Calculated properties

1. amorphous InGaZnO4, Zn atom (neighbours O at 1.87, 1.92, 1.94 and 2.13 Å; nearest metal Zn at 3.05 Å), defect-free, melt-quenched sample 8: HSE06 ΔSCF on r²SCAN geometries (remark: not checked against measurements; a learned potential made the glass) ΔBE(Zn 2p) relative to the Zn mean in the defect-free film -0.47 eV